crystal	space group	case	method	remark	result
Sc10In3Te3 (scandium indium telluride)	P-62m, hexagonal	neutral scandium monovacancy (V_Sc) (next to 3 In, 2 Sc and 3 Te), 32 atoms per supercell	PBEsol	-	near-Fermi-level density of states (DOS, window half-width ≈ 0.4 eV) 0.853 states/eV per atom
MgCdZnSe2S	C2, monoclinic	-	PET-OMat-S (machine-learned potential)	-	formation energy from the elements -0.88 eV/atom
Ge5Si3	Pm, monoclinic	neutral silicon-on-germanium antisite (Si_Ge) (site 5 of 5), 32-atom cell, Ge-rich growth conditions	WC	doubtful: it includes the strain energy of another functional's geometry	formation energy -0.13 eV
Pd3Bi2S2 (palladium bismuth sulfide)	I213, cubic	-	BEEF-vdW	-	near-Fermi-level density of states (DOS, window half-width ≈ 0.4 eV) 0.280 states/eV per atom
Rb2NbCl6 (rubidium niobium chloride)	Fm-3m, cubic	tellurium on the chlorine site (Te_Cl), substituted fraction x = 1/24	r²SCAN	-	substitution energy 1.95 eV
quartz-type GeO2	-	manganese on the germanium site (Mn_Ge), substituted fraction x = 1/9	r²SCAN	-	total spin moment per cell 3 μB; highest spin magnetic moment among all atomic sites 2.424 μB
CaBe2Ge2-type SrPd2Sb2	-	(100) facet, film thickness 11.6 Å	HSEsol	doubtful: it includes the strain energy of another functional's geometry	γ_surf 0.83 J m-2
PtPdNi3	C2/m	Ag substituting for Pd, 1 in 6	PBEsol	-	substitution energy 0.48 eV
BaCuAlSi2 (barium copper aluminum silicide)	I-4m2, tetragonal	-	r2SCAN+rVV10	-	near-Fermi-level density of states (DOS, window half-width ≈ 0.2 eV) 0.210 states/eV per atom
Sc-Ru-In compound Sc2Ru3In	Cmmm, orthorhombic	(100) facet, film thickness 4.4 Å	PET-OMAD-S (machine-learned potential)	-	γ_surf 1.77 J m-2
ScCuGa2	Cmcm	(010) surface, 9.6 Å film	PBEsol	-	near-Fermi-level density of states (DOS, window half-width ≈ 0.2 eV) 0.487 states/eV per atom
CuSiO3	Pmma	Au substituting for Cu, 1 in 6	HSE06	not the ground state	calculated energy gap between occupied and unoccupied states 2.392 eV; total spin moment per cell 4 μB; highest spin magnetic moment among all atomic sites 0.784 μB